Calculated properties

interstitial hydrogen in amorphous indium tungsten zinc oxide (In:W:Zn = 3:1:2) was studied in HSE06 (relaxed in HSE06) + transition-state theory with r²SCAN prefactors (remark: a learned potential made the glass; the activation energy is too high, to judge by measurements on In-Ga-Zn oxides), where its sample-to-sample standard deviation of the diffusion activation energy, charge +1, 100–400 °C equals 0.17 eV.